DFT results

When ZrS2 [Pca21] is calculated with LDA, the directionally averaged hole effective mass (harmonic mean) is 0.406 m_0. We ran PBE on orthorhombic Bi2PbZrO6 [Pmm2, No. 25] and found that its directionally averaged hole effective mass (harmonic mean) is 1.128 m_0. We ran r2SCAN+rVV10 on ferroelectric orthorhombic zirconium dioxide (-0.8% uniaxial strain along [001]) and found that its directionally averaged hole effective mass (harmonic mean) is 1.936 m_0, its E_strained − E_unstrained is 0.793 meV/atom and its longitudinal stress in uniaxial tension (+) or compression (−) is -2.483 GPa. When tetragonal Ga4AlAs5 [I-4, No. 82] (-2.4% biaxial strain in the (001) plane, other dimensions held) is calculated with PBEsol, the directionally averaged hole effective mass (harmonic mean) is 0.132 m_0 and the average of the two in-plane principal stresses (tension taken as positive) is -4.333 GPa. We ran r2SCAN+rVV10 on a nanosheet of Ti2SSe3 (on the lattice of Sn2SSe3) and found that its directionally averaged hole effective mass (harmonic mean) is 0.268 m_0. We ran optB88-vdW on monoclinic B4N3P [Cm, No. 8] (+1.5% biaxial strain in the (001) plane) and found that its directionally averaged hole effective mass (harmonic mean) is 0.385 m_0. When cubic BST50 [Fm-3m, No. 225] is calculated with PBEsol (remark: doubtful), the directionally averaged hole effective mass (harmonic mean) is 1.106 m_0. We ran PBEsol on A-type yttria [P-3m1, No. 164] and found that its directionally averaged hole effective mass (harmonic mean) is 0.874 m_0. When InGa7Se8 [P3m1] is calculated with RPBE+D3, the directionally averaged hole effective mass (harmonic mean) is 0.278 m_0. We ran LDA on monoclinic lanthanum tantalate and found that its directionally averaged hole effective mass (harmonic mean) is 1.781 m_0. When SiO2 [P6222] (+1% biaxial strain in the (0001) plane, other dimensions held) is calculated with PBEsol (remark: doubtful), the directionally averaged hole effective mass (harmonic mean) is 2.901 m_0 and the E_strained − E_unstrained is 2.123 meV/atom. We ran PBEsol on monoclinic Ga3AlAs3Sb [Cm, No. 8] (-0.8% uniaxial strain along [001]) and found that its directionally averaged hole effective mass (harmonic mean) is 0.092 m_0, its E_strained − E_unstrained is 0.560 meV/atom and its longitudinal stress in uniaxial tension (+) or compression (−) is -0.821 GPa. We ran PBE on orthorhombic zinc germanium nitride (+3% uniaxial strain along [010], other dimensions held) and found that its directionally averaged hole effective mass (harmonic mean) is 0.417 m_0, its E_strained − E_unstrained is 8.870 meV/atom and its longitudinal stress in uniaxial tension (+) or compression (−) is 8.054 GPa. We ran vdW-DF-cx on rhombohedral Al5PAs4 [R3m, No. 160] (+1% biaxial strain in the (0001) plane) and found that its directionally averaged hole effective mass (harmonic mean) is 0.286 m_0, its E_strained − E_unstrained is 2.304 meV/atom and its average of the two in-plane principal stresses (tension taken as positive) is 1.577 GPa. We ran PBEsol on cubic cesium thallium trichloride [Fm-3m, No. 225] (+2% uniaxial strain along [110]) (remark: doubtful) and found that its directionally averaged hole effective mass (harmonic mean) is 0.570 m_0. When cubic SnSi3C4 [P-43m, No. 215] (+1.6% uniaxial strain along [111], other dimensions held) is calculated with GFN1-xTB (tight binding) (remark: doubtful), the directionally averaged hole effective mass (harmonic mean) is 1.034 m_0.